Simulation summary

At the PBEsol on HSE06 geometries level, N_O–Si_La in hexagonal lanthanum(III) oxide (charge +3, spin 1/2, on the O site with 4 La at a mean 2.39 Å, about C1 symmetry, nucleus: La with 7 O at 2.30 to 2.86 Å, 3.63 Å from the atom with the most spin) (remark: the isotropic part lacks core polarization) shows an A_iso(¹³⁹La) of 9.62 MHz and an anisotropic ¹³⁹La hyperfine coupling constant b (A∥ = a + 2b) of 4.44 MHz.

According to PBEsol on HSE06 geometries, La_Zr–La_Zr in ordered Hf0.5Zr0.5O2 in Pc (polar orthorhombic phase, Hf and Zr in alternate (001) planes, charge -1, spin 1/2, about C1 symmetry, nucleus: La with 8 O at 2.30 to 2.85 Å, part of the defect, 2.3 Å from the atom with the most spin) (remark: this charge is never the stable one; the isotropic part lacks core polarization) has an A_iso(¹³⁹La) of 59.8 MHz and an anisotropic ¹³⁹La hyperfine coupling constant b (A∥ = a + 2b) of 58.3 MHz.

At the r2SCAN on HSE06 geometries level, C on O's site next to La on Zr's site in monoclinic ZrO2 in P21/c (charge 0, spin 1/2, on the O site with 4 Zr at a mean 2.21 Å, about C1 symmetry, nucleus: La with 6 O at 2.25 to 2.46 Å and 1 C at 2.57 Å, part of the defect, 2.57 Å from the atom with the most spin) (remark: the isotropic part lacks core polarization) shows an A_iso(¹³⁹La) of 6.93 MHz and an anisotropic ¹³⁹La hyperfine coupling constant b (A∥ = a + 2b) of 17.9 MHz.

At the HSE06 hybrid DFT level, C_Al–La_Al in corundum (aluminium oxide) (charge +2, spin 1/2, about C1 symmetry, nucleus: La with 11 O at 2.14 to 3.05 Å, part of the defect, 2.14 Å from the atom with the most spin) (remark: the isotropic part lacks core polarization) shows an A_iso(¹³⁹La) of 96.2 MHz and an anisotropic ¹³⁹La hyperfine coupling constant b (A∥ = a + 2b) of 67.9 MHz.